Calculated properties

ordered CdTe0.5Se0.5 (P-4m2), V_Cd; HSE06; transition level above valence band (+2/0): 0.26 eV; transition level below conduction band (+2/0): 1.09 eV; transition level above valence band (0/-1): 0.77 eV; transition level below conduction band (0/-1): 0.59 eV; transition level above valence band (-1/-2): 0.77 eV; transition level below conduction band (-1/-2): 0.59 eV
Sc0.25Mg0.75Ni2Sn (Fm-3m), random alloy; r2SCAN; mixing energy: 4.8 meV/atom; interaction parameter: 0.102 eV per shared site; density: 7.62 g/cm³; volume above Vegard's law: 0.2 %